compound	symmetry	theory	result
EuMn2GeSi	I4mm, no. 107	r2SCAN meta-GGA	largest atomic moment 6.75 μB; size of the spin polarisation at Fermi level 30 %; lead of parallel spins over the best other order -122 meV per magnetic atom
CsLiWS4	I-4, no. 82	HSE06 hybrid DFT	computed least direct gap 2.87 eV